Simulation summary

Zn2As3I [C2/c]
functional: DFT (PBE)
average nearest-neighbor distance at the 2-coordinate Zn site: 2.525 angstrom

Zn3Bi2S2Cl8 [C2/m]
functional: r2SCAN+D3(BJ)
average nearest-neighbor distance at the 2-coordinate Zn site: 2.259 angstrom